Computed values

* Cu<sub>4</sub>PdSb<sub>3</sub>Sr<sub>2</sub> (C222), Bi atom occupying a Sb lattice site (Bi<sub>Sb</sub>) (4-fold site), 1 in 9: DFT (PBEsol) substitution energy 0.5 eV